ordered Ga0.25Al0.75As in P3m1, No. 156, neutral Al-site vacancy (site 1 of 6), 64-atom cell
functional: GGA-PBEsol
largest single-site spin moment (m_max): 0.213 μB